Calculated properties

CuIrS4 (space group Cmmm, orthorhombic); N12; average volume per atom: 17.6 Å³ per atom